First-principles data

Ge2SbGaTe5 (No. 156) | revPBE | DOS within ~0.2 eV of EF 0.278 states/eV per atom
FeNiGe2O6 (No. 148) | GGA-PBE (remark: not the ground state; doubtful) | DOS within ~0.2 eV of EF 0.525 states/eV per atom | spin polarization near EF -99.99 %
RuIrSe4 (P2/m) | DFT-LDA | DOS within ~0.2 eV of EF 1.068 states/eV per atom
Laves phase RbBi2 | GGA-PBEsol (remark: doubtful: the k-mesh, or the interpolation on it, may be too coarse) | DOS within ~0.2 eV of EF 0.661 states/eV per atom
CuPt-ordered Ga2AsSb | GGA-PBEsol (remark: doubtful) | DOS within ~0.2 eV of EF 0.019 states/eV per atom
Mg3Li2Au (No. 164), -0.75% biaxial strain in the (10-10) plane | GGA-PBEsol | DOS within ~0.2 eV of EF 0.340 states/eV per atom | E(ε) − E(0) 0.837 meV/atom | mean in-plane stress (negative in compression) -0.799 GPa
CGeSi4 (No. 44) | GGA-PBEsol | DOS within ~0.2 eV of EF 0.077 states/eV per atom
TiMoIr3Co3 (P-4m2), +2% biaxial strain in the (001) plane | GGA-PBE | DOS within ~0.2 eV of EF 0.767 states/eV per atom | E(ε) − E(0) 13.85 meV/atom | mean in-plane stress (negative in compression) 8.134 GPa
breithauptite (NiSb) | r2SCAN+rVV10 | DOS within ~0.2 eV of EF 0.448 states/eV per atom | Fermi-surface average of vF 7.232 10⁵ m/s
BaSrAl7Ge (No. 99), +1% biaxial strain in the (001) plane | GGA-PBE | DOS within ~0.2 eV of EF 0.338 states/eV per atom | E(ε) − E(0) 1.097 meV/atom | mean in-plane stress (negative in compression) 0.872 GPa
Ru2Cu (No. 225), on the lattice of Al2Cu | GGA-PBEsol | DOS within ~0.2 eV of EF 1.657 states/eV per atom | Fermi-surface average of vF 3.240 10⁵ m/s
B2 LuAu (No. 221), +3% biaxial strain in the (001) plane | WC (remark: doubtful: the k-mesh, or the interpolation on it, may be too coarse) | DOS within ~0.2 eV of EF 0.498 states/eV per atom